First-principles data

Q: What does r²SCAN+rVV10 give for a Ge atom (bonded to 4 N) of intact adsorbed Ge(NMe2)4 on pristine Cu(111) (coverage 1.14 per nm²)?
A: The d_min(Ge–N) is 1.82 Å, the longest Ge–N bond is 1.90 Å and the height h above the top non-H atom of the adsorbate-free slab is 3.5 Å.